{"compound": "tetragonal CuAlSe2(110) on a fluorite CaF2(110) substrate", "method": "r2SCAN+rVV10 with HSE06 band edges", "valence band step from the substrate to the film [eV]": 5.20, "conduction band step from the substrate to the film [eV]": -1.98}
{"compound": "zinc-blende ZnTe(111)B on a rhombohedral Ga2O3(0001) substrate", "method": "r2SCAN+rVV10 with HSE06 band edges", "valence band step from the substrate to the film [eV]": 2.26, "conduction band step from the substrate to the film [eV]": -0.338}